Calculated properties

gaseous CoClBr2⁺, quartet, rearranged, cation of: dibromochlorocobalt by ωB97X-D3(BJ) => Co–Cl interatomic distance 2.064 Å, shortest Co–Br distance 2.548 Å